DFT results

At the r2SCAN+rVV10 with HSE06 band edges level, a CdI2/PbI2 van der Waals heterostructure (remark: this method failed a lab check: barrier for holes) shows a hole barrier from the lower sheet into the upper of -0.125 eV. According to r2SCAN+rVV10 with HSE06 band edges, MgI2 on InSe (remark: this method failed a lab check: barrier for holes) has a hole barrier from the lower sheet into the upper of 0.305 eV.